monoclinic Zn2CdTe3 [Cc], Tl atom occupying a Cd lattice site, 1 in 6
functional: M08-HX
total spin magnetic moment of the cell: 1 μB
highest spin moment of any atom: 0.241 μB

Mg3CdZn2O6 [C222], neutral Zn vacancy, 48-atom cell
functional: optB88-vdW
total spin magnetic moment of the cell: 2 μB
highest spin moment of any atom: 0.347 μB

Zr2MoB6 [P6/mmm], Ti substituting for Zr, 1 in 12
functional: MGGAC
remark: doubtful: the cells may be in different spin or electronic states, so their differences needn't come from the stated change
total spin magnetic moment of the cell: 0.004 μB

Sn2GeS2Se4, Bi atom occupying a Sn lattice site in a sheet, 25% Bi
functional: PBEsol+D3(BJ)
remark: doubtful
total spin magnetic moment of the cell: 0.313 μB
highest spin moment of any atom: 0.051 μB

CrGa2AlO6 [R3], Sn substituting for Cr, 1 in 4
functional: r²SCAN
total spin magnetic moment of the cell: 9.926 μB
highest spin moment of any atom: 2.795 μB

orthorhombic ZnKRbGe [Amm2], neutral Ge vacancy (site 1 of 2), 32-atom cell
functional: GGA-PBEsol
remark: doubtful: the moment doesn't fit the electron count, so bands are partly filled on this k-mesh
total spin magnetic moment of the cell: 0.750 μB
highest spin moment of any atom: 0.030 μB

hexagonal HCoOCl [P6_3mc], Fe atom occupying a Co lattice site, 12.5% Fe
functional: M05-2X
total spin magnetic moment of the cell: 25 μB
highest spin moment of any atom: 3.721 μB

orthorhombic InLaO3, Ca atom occupying a La lattice site, 1 in 8
functional: r2SCAN+rVV10
remark: doubtful: the moment doesn't fit the electron count, so bands are partly filled on this k-mesh
total spin magnetic moment of the cell: 0.635 μB
highest spin moment of any atom: 0.036 μB

trigonal MoTaSe2Te2 [P3m1], neutral Mo vacancy (next to 3 Se and 3 Te), 36-atom cell
functional: SCAN+rVV10
remark: doubtful
total spin magnetic moment of the cell: 0.326 μB
highest spin moment of any atom: 0.710 μB

trigonal Na2SO3 [P-3], neutral Na vacancy (site 1 of 3), 36-atom cell
functional: HLE16
total spin magnetic moment of the cell: 1 μB
highest spin moment of any atom: 0.039 μB

InAlN2 [Cm], neutral In vacancy (site 3 of 3), 32-atom cell
functional: TASK
total spin magnetic moment of the cell: 3 μB
highest spin moment of any atom: 0.626 μB

Ga5N2As2Sb [R3m], Ge substituting for As (site 1 of 2), 1 in 8
functional: GGA-PBEsol
remark: doubtful: the moment doesn't fit the electron count, so bands are partly filled on this k-mesh
total spin magnetic moment of the cell: 0.559 μB
highest spin moment of any atom: 0.095 μB

tetragonal Pd14CrV [P4/mmm], neutral Pd vacancy (site 2 of 5), 32-atom cell
functional: HSE
remark: doubtful
total spin magnetic moment of the cell: 5.355 μB

monoclinic Al2Y4O9, neutral Y vacancy (site 4 of 4), 60-atom cell
functional: GGA-PBEsol
total spin magnetic moment of the cell: 3 μB
highest spin moment of any atom: 0.580 μB

monoclinic Al3Ga4As7 [C2], neutral Ga vacancy (site 1 of 2), 28-atom cell
functional: GGA-PBEsol
remark: doubtful: the moment doesn't fit the electron count, so bands are partly filled on this k-mesh
total spin magnetic moment of the cell: 0.544 μB
highest spin moment of any atom: 0.072 μB

monoclinic RuOsP4 [P2/m], Mn atom occupying a Ru lattice site, 1 in 8
functional: rMS-RPBEl
total spin magnetic moment of the cell: 0.996 μB
highest spin moment of any atom: 1.143 μB